{"compound": "Ti2Ni3Si4", "space_group": "P-3m1", "method": "DFT-LDA", "remark": "doubtful: it includes the strain energy of another functional's geometry", "E_f [eV atom⁻¹]": -0.5}
{"compound": "TaAu5", "space_group": "P4/mmm", "method": "DFT-LDA", "remark": "doubtful: it includes the strain energy of another functional's geometry", "E_f [eV atom⁻¹]": -0.1}
{"compound": "silver phosphate", "space_group": "P-43m", "method": "HSE", "remark": "doubtful: it includes the strain energy of another functional's geometry", "E_f [eV atom⁻¹]": -1.2, "experimental value": "Ag3PO4 (P-43n): formation enthalpy -988.31 kJ/mol"}
{"compound": "LiCuAlGaSe4", "space_group": "Ama2", "method": "PBEsol+D3(BJ)", "remark": "doubtful: it includes the strain energy of another functional's geometry", "E_f [eV atom⁻¹]": -0.7}
{"compound": "VSn2Pt2Te10", "space_group": "P-3m1", "method": "r2SCAN+D3(BJ)", "remark": "doubtful: it includes the strain energy of another functional's geometry", "E_f [eV atom⁻¹]": -0.3}
{"compound": "SrMgSi4", "space_group": "P6/mmm", "method": "DFT-LDA", "E_f [eV atom⁻¹]": -0.2}
{"compound": "Au2AlF5", "space_group": "Immm", "method": "GGA-PBEsol", "E_f [eV atom⁻¹]": -1.8}
{"compound": "Au2CdSiTe4", "space_group": "I-42m", "method": "PET-MAD-S 1.6 (machine-learned potential)", "E_f [eV atom⁻¹]": -0.1}